Computed values

SOGGA11-X predicts that InAl2P2Sb (Cm) (+2.4% uniaxial strain along [100]) has a calculated direct gap Eg,dir of 3.345 eV.
vdW-DF-C09 predicts that cubic BiAuF6 (No. 225) (remark: doubtful: it includes the strain energy of another functional's geometry) has a formation energy of -1.5 eV/atom.
HSE predicts that monoclinic Cs4Ca2TeS3 (No. 8) has a frequency of the highest optical mode at Γ in the computed cell of 294.8 cm^-1 and a mixing enthalpy with respect to Ibam Cs2CaTe2 and Ibam Cs2CaS2 of 4.763 meV atom⁻¹.
r²SCAN gives Pb2TiSe2S2 (Fmm2) a calculated direct gap Eg,dir of 1.881 eV.
PET-OMat-S (machine-learned potential) predicts that Zn2SiO4 (I-42d) has a lattice thermal conductivity (κxx + κyy + κzz)/3 at 300 K of 9.438 W m⁻¹ K⁻¹, a lattice thermal conductivity perpendicular to the c axis at 300 K of 9.309 W m⁻¹ K⁻¹, a lattice thermal conductivity in the c direction at 300 K of 9.696 W m⁻¹ K⁻¹ and a κl,avg (300 K, no isotope scattering) of 9.672 W m⁻¹ K⁻¹.
LDA predicts that KIrS2 (R3m) (-1.5% uniaxial strain along [0001]) (remark: without LO-TO splitting) has a highest Γ-point phonon frequency of 363 cm^-1.
PET-MAD-S 1.6 (machine-learned potential) gives tetragonal CaTiPt2Sn (No. 119) an average volume per atom of 21 A^3/atom.
GGA-PBEsol gives CaZnOS (P63mc) (+0.75% uniaxial strain along [11-20]) an average volume per atom of 17 A^3/atom.